Compound	Symmetry	Case	Theory	Remark	E_form [eV]
Ga5AlN3Sb3	Cm	neutral Al-on-Sb antisite (site 2 of 2), 36-atom cell, from the pure elements	DFT-r2SCAN	-	1.60
MnFe6Ge	No. 187	neutral O interstitial, 24-atom supercell, elemental reference states	DFT-PBEsol	doubtful	-0.07
ordered Rb0.4Na0.6Br	No. 12	neutral vacancy on the Br sublattice (next to 4 Na), 30-atom supercell, elemental reference states	PET-OMat-S (machine-learned potential)	-	3.65
Rh2Cu5	No. 2	neutral H interstitial, supercell size: 28 atoms, chemical potential limit: Cu-rich	DFT-r2SCAN	-	0.01
HfZrCN	No. 99	neutral N antisite on the C site (next to 4 Hf and 2 Zr), 48-atom supercell, elemental reference states	DFT-HSE06	doubtful: it includes the strain energy of another functional's geometry	-1.64
ordered Ba0.5Ca0.5GaSi	No. 194	neutral vacancy on the Ba sublattice, 36-atom supercell, elemental reference states	r2SCAN+SOC	-	2.55
Ca2Ga7Ge	P-4m2	neutral Ga interstitial, 30-atom cell, from the pure elements	PET-OMat-S (machine-learned potential)	-	1.67
La2Ru3RhGe4	No. 115	neutral vacancy on the Ge sublattice (next to 1 Ge, 2 Rh and 2 Ru), 30-atom supercell, elemental reference states	DFT-PBEsol	-	3.85
GaAlO3	No. 8	neutral vacancy on the Al sublattice (site 3 of 3), 30-atom supercell, elemental reference states	MACE-MPA-0 (machine-learned potential)	-	11.41
BaPbCl4	No. 123	neutral vacancy on the Pb sublattice, 24-atom supercell, elemental reference states	BLYP	-	6.01
Rb2CdSn	No. 63	neutral native Rb interstitial, 32-atom supercell, elemental reference states	DFT-HSE06	doubtful: it includes the strain energy of another functional's geometry	1.33
Mo3Ni	No. 223	neutral vacancy on the Mo sublattice, supercell size: 32 atoms, chemical potential limit: Mo-rich	OFR2	doubtful: it includes the strain energy of another functional's geometry	2.71